formula & symmetry & case & functional & E_f [eV] \\
\hline
Y4RuIr2 & R-3m & neutral H interstitial, 28-atom cell, from the pure elements & DFT-r2SCAN & -0.7 \\